formula	symmetry	system	measured	theory	result
Cs2Pd3Hg4Bi	No. 166	spin-restricted	-	r²SCAN	theoretical density 8.97 g/cm^3; atomization energy per atom 2.06 eV/atom; DOS at EF 0.55 per eV per atom
Ba2BiScO6	No. 225	-	-	r2SCAN+rVV10	theoretical density 7.11 g/cm^3; ΔE vs. competing phases -115 meV atom⁻¹; atomization energy per atom 5.59 eV/atom
U2SiAs	No. 12	-	-	r²SCAN	theoretical density 10.09 g/cm^3; atomization energy per atom 5.39 eV/atom; DOS at EF 0.534 per eV per atom
Sc2Pt2Hg	No. 99	-	-	r2SCAN+rVV10	theoretical density 12.17 g/cm^3; ΔE vs. competing phases 46 meV atom⁻¹; atomization energy per atom 5.28 eV/atom; DOS at EF 0.46 per eV per atom
LiBaSb	No. 189	-	-	r²SCAN	theoretical density 4.53 g/cm^3; ΔE vs. competing phases 66 meV atom⁻¹; atomization energy per atom 3.14 eV/atom
Rb2TiF6	No. 164	-	density = 3.6 g/cm³	r2SCAN+rVV10	theoretical density 3.97 g/cm^3; ΔE vs. competing phases -62 meV atom⁻¹; atomization energy per atom 4.91 eV/atom
Y2MgGa2	No. 127	-	-	r²SCAN	theoretical density 4.86 g/cm^3; ΔE vs. competing phases 18 meV atom⁻¹; atomization energy per atom 3.76 eV/atom; DOS at EF 0.58 per eV per atom
BaMg2Bi2	No. 164	-	density = 5.95 g/cm³ (Al2CaSi2 type, X-ray density)	r2SCAN+rVV10	theoretical density 5.93 g/cm^3; ΔE vs. competing phases -98 meV atom⁻¹; atomization energy per atom 2.98 eV/atom
Hf5Ge3Si	No. 193	-	-	r²SCAN	theoretical density 11.58 g/cm^3; atomization energy per atom 6.09 eV/atom; DOS at EF 0.375 per eV per atom
Hg3CdTe4	No. 215	-	-	GGA-PBE	theoretical density 6.94 g/cm^3; atomization energy per atom 1.61 eV/atom; DOS at EF 0.01 per eV per atom
MoRuSi	No. 62	-	-	r²SCAN	theoretical density 8.94 g/cm^3; ΔE vs. competing phases 55 meV atom⁻¹; atomization energy per atom 5.93 eV/atom; DOS at EF 0.50 per eV per atom
Re47In	No. 189	-	-	r²SCAN	theoretical density 20.74 g/cm^3; ΔE vs. competing phases 33 meV atom⁻¹; DOS at EF 0.77 per eV per atom